Cr2FeGaN [P4/mmm], neutral missing Fe atom (VFe), 30-atom supercell by hybrid DFT (HSE06) → average DOS within approximately ±0.4 eV of the Fermi level 0.281 states/eV per atom, spin polarisation near the Fermi level 47.93 %, net spin magnetic moment per cell 53.83 μ_B, max. atomic spin moment ms 2.993 μ_B
YPt3Ga3 [R-3], Sr-for-Y substitution (SrY), 1/4 substitution by DFT-PBEsol → average DOS within approximately ±0.4 eV of the Fermi level 0.255 states/eV per atom
Ag2MnAlS4 [I-4], neutral missing Ag atom (VAg) (site 2 of 2), 32-atom supercell by DFT (r2SCAN) (remark: doubtful: the average over energy may be far from the value at the Fermi level itself, and can even change the other way) → average DOS within approximately ±0.4 eV of the Fermi level 0.372 states/eV per atom
BaPd2P [I4_1/amd], Zn-for-Pd substitution (ZnPd), 1/16 substitution by DFT (r2SCAN) → average DOS within approximately ±0.4 eV of the Fermi level 0.278 states/eV per atom
Mg3NiIn3Ge2 [P31m], neutral missing In atom (VIn), 27-atom supercell by DFT-PBEsol → average DOS within approximately ±0.4 eV of the Fermi level 0.324 states/eV per atom
RhAg7 [Fm-3m] by SOGGA → average DOS within approximately ±0.4 eV of the Fermi level 0.447 states/eV per atom, G_Hill 39.63 GPa, Young's modulus (Voigt–Reuss–Hill average) 108.7 GPa, single-crystal elastic constant C11 167.9 GPa, single-crystal elastic constant C12 127.6 GPa, single-crystal elastic constant C44 62.15 GPa
ordered W0.5Mo0.5Si0.5Ge1.5 [Amm2] by HSE12 → average DOS within approximately ±0.4 eV of the Fermi level 0.077 states/eV per atom
Mg3Y3IrCuZn [P3], neutral Mg-on-Y antisite (MgY), 27-atom supercell by DFT (r2SCAN) → average DOS within approximately ±0.4 eV of the Fermi level 0.683 states/eV per atom
Pt5GaBi [P4/mmm] by HISS → average DOS within approximately ±0.4 eV of the Fermi level 0.195 states/eV per atom
NiCu2Sn4 [R-3m], Fe-for-Cu substitution (FeCu), 1/8 substitution by DFT-PBEsol → average DOS within approximately ±0.4 eV of the Fermi level 0.453 states/eV per atom, spin polarisation near the Fermi level -8.96 %, net spin magnetic moment per cell 1.135 μ_B, max. atomic spin moment ms 1.279 μ_B
FeAl2 [Fd-3m], neutral missing Al atom (VAl) (12-fold site), 24-atom supercell by HSE12s → average DOS within approximately ±0.4 eV of the Fermi level 0.397 states/eV per atom
Pt2PdZn4 [I4/mmm], neutral missing Pd atom (VPd), 28-atom supercell by DFT-PBEsol → average DOS within approximately ±0.4 eV of the Fermi level 0.269 states/eV per atom
Ni3Cu [P4/mmm] by DFT (r2SCAN) → average DOS within approximately ±0.4 eV of the Fermi level 0.999 states/eV per atom, spin polarisation near the Fermi level -68.76 %, max. atomic spin moment ms 0.803 μ_B
BaAgVTe3 [P2_1/m] by DFT (r2SCAN) → average DOS within approximately ±0.4 eV of the Fermi level 0.370 states/eV per atom, spin polarisation near the Fermi level 72.66 %, max. atomic spin moment ms 2.304 μ_B
ZrAuGa2 [P4/mmm], neutral Zr-on-Au antisite (ZrAu), 32-atom supercell by r2SCAN+SOC → average DOS within approximately ±0.4 eV of the Fermi level 0.355 states/eV per atom
Bi3Se4 [R-3m], Ge-for-Bi substitution (GeBi) (site 2 of 2), 1/12 substitution by BEEF-vdW (remark: doubtful) → average DOS within approximately ±0.4 eV of the Fermi level 0.332 states/eV per atom